Simulation summary

amorphous InGaZnO4 capped with amorphous HfO2, Zn atom (bonded to 4 O at 1.92 to 1.98 Å; 6.3 Å into the amorphous InGaZnO4 from the interface) in a stack / r²SCAN ΔSCF on HSE06 geometries (remark: atoms' shifts narrowly missed their lab check; one small model of the interface) / core-level Zn 2p binding-energy shift (relative to the mean line inside the amorphous InGaZnO4) -0.26 eV